DFT results

Within r2SCAN+rVV10, Pd_2/ZnO(10-10) (wurtzite, bare surface) (most stable configuration found, no reaction with the surface) (remark: this method missed its lab check; this method wrongly makes the bulk metal magnetic) is found to have an energy per atom relative to the bulk metal of 1.87 eV.
Within PBEsol, Nb_6 cluster supported on a WS2 monolayer (most stable configuration found, no reaction with the surface) (remark: the same calculation in r2SCAN+rVV10 missed its lab check) is found to have an energy per atom relative to the bulk metal of 2.26 eV, an energy to split into adsorbed clusters of 4 and 2 atoms of 4.37 eV and an energy to split into adsorbed clusters of 3 and 3 atoms of 3.92 eV.
a 2-atom Rh cluster on hydroxylated monoclinic HfO2(-111), with 2.3 terminal OH and 2.3 bridging OH per nm² (lowest form found, unreacted with the surface) was studied in rev-vdW-DF2 (remark: the same calculation in r2SCAN+rVV10 missed its lab check; rests on an intact structure that is metastable against reacting with the surface), where its energy per atom relative to the bulk metal equals 2.85 eV and its binding energy per atom against free atoms (positive if bound) equals 3.26 eV.
Within rev-vdW-DF2, a 3-atom Pd cluster on α-cristobalite SiO2(101) with 4.9 F per nm² (lowest form found, unreacted with the surface) (remark: the same calculation in r2SCAN+rVV10 missed its lab check) is found to have an energy per atom relative to the bulk metal of 2.55 eV and a binding energy per atom against free atoms (positive if bound) of 1.47 eV.
Within r2SCAN+rVV10, Ti_4 cluster on β-Si3N4(10-10) with 4.5 NH2 and 4.5 NH groups per nm² (most stable configuration found, no reaction with the surface) (remark: this method missed its lab check; rests on an intact structure that is metastable against reacting with the surface) is found to have an energy per atom relative to the bulk metal of 2.06 eV, a binding energy per atom against free atoms (positive if bound) of 2.81 eV and an energy to split into adsorbed clusters of 2 and 2 atoms of 3.49 eV.
Co_4 supported on non-terminated Si(100) with a p(2×2) buckled-dimer structure (most stable configuration found, no reaction with the surface) was studied in rev-vdW-DF2 (remark: the same calculation in r2SCAN+rVV10 missed its lab check; an atom lies within the surface; rests on an intact structure that is metastable against reacting with the surface; its magnetic state differs between methods; the flat form isn't level), where its energy per atom relative to the bulk metal equals 0.39 eV and its energy to split into adsorbed clusters of 2 and 2 atoms equals 2.12 eV.
Within PBEsol, a 5-atom tungsten nucleus on the clean IrO2(110) surface (most stable configuration found, no reaction with the surface) (remark: the same calculation in r2SCAN+rVV10 missed its lab check; rests on an intact structure that is metastable against reacting with the surface; the thin slab distorts) is found to have an energy per atom relative to the bulk metal of 1.26 eV, a binding energy per atom against free atoms (positive if bound) of 7.88 eV and an energy to split into adsorbed clusters of 3 and 2 atoms of 0.53 eV.
Ru_6 cluster supported on a MoTe2 monolayer (most stable configuration found, no reaction with the surface) was studied in rev-vdW-DF2 (remark: the same calculation in r2SCAN+rVV10 missed its lab check; rests on an intact structure that is metastable against reacting with the surface; its magnetic state differs between methods), where its energy per atom relative to the bulk metal equals 2.67 eV, its binding energy per atom against free atoms (positive if bound) equals 4.49 eV, its energy to split into adsorbed clusters of 4 and 2 atoms equals 3.07 eV and its energy to split into adsorbed clusters of 3 and 3 atoms equals 3.81 eV.
Within rev-vdW-DF2, Co_n (n = 5) on bare rutile-phase TiO2(110) (most stable configuration found, no reaction with the surface) (remark: the same calculation in r2SCAN+rVV10 missed its lab check; another search's cluster is lower in this method; depends on the slab's thickness) is found to have an energy per atom relative to the bulk metal of 1.63 eV and a binding energy per atom against free atoms (positive if bound) of 3.54 eV.
Within RPBE, Pd_5 on TiN(111):O, with O in all sites of the next N layer (most stable configuration found, no reaction with the surface) (remark: the same calculation in r2SCAN+rVV10 missed its lab check; this method wrongly makes the bulk metal magnetic; an idealized termination) is found to have an energy per atom relative to the bulk metal of 1.44 eV.